Compound  Space group  Case  Theory  Result
Ba2ScAsO6  Fm-3m, cubic  -  GGA-PBEsol  lowest zone-center optical phonon frequency (negative if imaginary) 133.3 cm⁻¹; mean clamped-ion dielectric constant 4.847; directionally averaged long-wavelength refractive index 2.202; birefringence Δn (ne − no) 0.000
germanium ditelluride (GeTe2)  P-3m1, trigonal  -  SevenNet-l3i5 (machine-learned potential)  lowest zone-center optical phonon frequency (negative if imaginary) 37.31 cm⁻¹
intermetallic TaNb4  R-3m, rhombohedral  -  r²SCAN  lowest zone-center optical phonon frequency (negative if imaginary) 117.2 cm⁻¹
zinc zirconium oxide Zn2ZrO4  Pbam, orthorhombic  -  r²SCAN  lowest zone-center optical phonon frequency (negative if imaginary) 58.84 cm⁻¹; mean clamped-ion dielectric constant 4.375; directionally averaged long-wavelength refractive index 2.092
Ti2N2O  I4/mmm, tetragonal  -  GGA-PBEsol  lowest zone-center optical phonon frequency (negative if imaginary) 200.0 cm⁻¹
intermetallic CoRh  Amm2, orthorhombic  -  MACE-MPA-0 (machine-learned potential)  lowest zone-center optical phonon frequency (negative if imaginary) 139.3 cm⁻¹
intermetallic W3Zn2CdIn6  Fmmm, orthorhombic  on the lattice of W3Zn2CdAl6  PET-OMAD-S (machine-learned potential)  lowest zone-center optical phonon frequency (negative if imaginary) 62.96 cm⁻¹
diyttrium carbide electride  -  -0.8% biaxial strain in the (0001) plane  PET-OMAD-S (machine-learned potential)  lowest zone-center optical phonon frequency (negative if imaginary) 131.3 cm⁻¹
Ge2S3Se  Pm  +1% biaxial strain in the (100) plane  rVV10  lowest zone-center optical phonon frequency (negative if imaginary) 83.72 cm⁻¹
Au3VSSe3  R3m, rhombohedral  -  PET-OMAD-S+D3(BJ) (machine-learned potential)  lowest zone-center optical phonon frequency (negative if imaginary) 28.28 cm⁻¹
potassium aluminum selenide KAlSe2  I4/mcm, tetragonal  -  PET-OMAD-S (machine-learned potential)  lowest zone-center optical phonon frequency (negative if imaginary) 80.85 cm⁻¹; Tr(κL)/3 at 300 K 2.610 W/m-K; phonon thermal conductivity perpendicular to the c-axis at 300 K 1.105 W/m-K; c-axis lattice thermal conductivity at 300 K 5.620 W/m-K; κl,avg (300 K, no isotope scattering) 2.662 W/m-K
Al4N3P  Pm, monoclinic  +3% biaxial strain in the (001) plane  GGA-PBEsol  lowest zone-center optical phonon frequency (negative if imaginary) 161.4 cm⁻¹
lead chloride (PbCl2)  P21/m, monoclinic  +0.5% biaxial strain in the (100) plane  SevenNet-l3i5 (machine-learned potential)  lowest zone-center optical phonon frequency (negative if imaginary) 33.54 cm⁻¹
intermetallic InZn2Sn  Fm-3m, cubic  -  GGA-PBEsol  lowest zone-center optical phonon frequency (negative if imaginary) 75.91 cm⁻¹
B3AlP3As  Amm2  at 1.5 GPa  MACE-MPA-0 (machine-learned potential)  lowest zone-center optical phonon frequency (negative if imaginary) 96.55 cm⁻¹
copper aluminum tin selenide CuAlSnSe4  I-4, tetragonal  +2% biaxial strain in the (001) plane  PET-OMAD-S (machine-learned potential)  lowest zone-center optical phonon frequency (negative if imaginary) 65.63 cm⁻¹